{"formula": "SrCa4Bi2O2", "sg": "Pmm2", "xc": "LAK", "enthalpy of formation [eV atom⁻¹]": -1.85}